{"formula": "Mg4PtCu(100) surface", "sg": "No. 97", "case": "t_film = 9.6 Å", "xc": "HSE06", "calculated bandgap energy [eV]": 0.00}